Task: estimate the r²SCAN result for Sr2Pt3 (Cmce).
Answer: ω_p 3.22 eV, r.m.s. Fermi speed 5.93 ×10⁵ m/s, product of resistivity and mean free path 30.0 ×10⁻¹⁶ Ω m², ω_p,min 2.15 eV, Drude plasma energy (maximum over directions) 4.07 eV and ρλ product along the best axis 19.9 ×10⁻¹⁶ Ω m²

Q: What does HSE06 give for NbRbSe4Sr (P21/m)?
A: The theoretical E_g is 2.41 eV.